transition-state theory on optB88-vdW//r²SCAN+rVV10 predicts that the reaction O-H* + RuCpEt(CO)2 → O-RuEt(CO)2* + CpH (RuCpEt(CO)2 = dicarbonyl(cyclopentadienyl)(ethyl)ruthenium) at a full inhibitor layer of acetic acid (bound by AcOH + OH* → C2H3O2* + H2O; 3.4 per nm²) on amorphous SiO2 with 4.1 OH per nm² (1.45 nm² cell, gas at 10 Pa) (remark: not checked against measurements; one patch of a glass that a learned potential made; the slab has a lower form; with estimated vibrations) has a log10 of net reaction events per site per second at 150 °C, disregarding competing reactions of -19.2, a log10 of net reaction events per site per second at 250 °C, disregarding competing reactions of -15.9 and a log10 of net reaction events per site per second at 350 °C, disregarding competing reactions of -13.7. transition-state theory on HSE06-D3(BJ)//r²SCAN+rVV10 gives GaCl3 adsorbed on amorphous HfO2 with 6.7 OH per nm² (1.19 nm² cell, gas at 10 Pa) (remark: not checked against measurements; includes a surface proton's move; one patch of a glass that a learned potential made) a log10 of the equilibrium site occupancy (fraction of sites) by the intact molecule at 250 °C, neglecting reactions of 0.0. r²SCAN+rVV10 predicts that a full inhibitor layer of pinacolborane (bound by HBpin → BC6H12O2* + ½ H2) on bare W(110) slab (1.48 nm² cell, 2.7 molecules per nm²) (remark: this method missed its lab check on layers' densities and losses) has a mean energy of reaction per molecule of -1.46 eV. transition-state theory on optB88-vdW//r²SCAN+rVV10 predicts that the reaction AlEt3 → AlEt2* + Et* (AlEt3 = triethylaluminium) at a full inhibitor layer of aniline (bound by aniline → C6H6N* + ½ H2; 5.4 per nm²), less one molecule per cell, on bare Cu(111) slab (1.48 nm² cell, gas at 10 Pa) (remark: not checked against measurements; from a constrained structure, not a true saddle; the final products' energy is unknown; with estimated vibrations) has a log10 of net reaction events per site per second at 150 °C, disregarding competing reactions of -34.0, a log10 of net reaction events per site per second at 250 °C, disregarding competing reactions of -27.8 and a log10 of net reaction events per site per second at 350 °C, disregarding competing reactions of -23.6. transition-state theory on optB88-vdW//r²SCAN+rVV10 predicts that the reaction [C6H6N]* + InMe3 → Me* + [C6H6N]InMe2* (InMe3 = trimethylindium) at a full inhibitor layer of aniline (bound by aniline → C6H6N* + ½ H2; 4.5 per nm²), less one molecule per cell, on clean TiN(100) (1.78 nm² cell, gas at 10 Pa) (remark: not checked against measurements; with estimated vibrations) has an Arrhenius activation energy of the reaction from the adsorbed state at 250 °C of 1.24 eV, a log10 of the surface reaction rate constant relative to the adsorbed state, k in s⁻¹, T = 250 °C of 1.2, a log10(k_−1/s⁻¹) for the reverse step at 250 °C of 6.4 and a log10(forward TOF / s⁻¹) at 250 °C, without the back reaction of -2.9. optB88-vdW//r²SCAN+rVV10 gives the reaction HfCp(NMe2)3 → C11H22HfN3* + H* (by C-H scission; HfCp(NMe2)3 = (cyclopentadienyl)tris(dimethylamido)hafnium) at a full inhibitor layer of benzenethiol (bound by PhSH → C6H5S* + ½ H2; 1.9 per nm²), less one molecule per cell, on bare Ru(0001) slab (1.57 nm² cell) (remark: not checked against measurements; an unconfirmed saddle; the inhibitors move aside, over an unknown barrier) a ΔETS (vs. separated reactants) of -0.99 eV, an activation barrier relative to the adsorbed state of 0.55 eV and a ΔETS = ETS(with inhibitor) − ETS(without inhibitor), best site on each surface of 1.19 eV.